Q: What does DFT-r2SCAN give for Nb9VO25 in I-4?
A: The volumetric mass density is 4.49 g/cm3, the formation energy with respect to competing phases is -8 meV per atom and the atomization energy per atom is 6.68 eV per atom.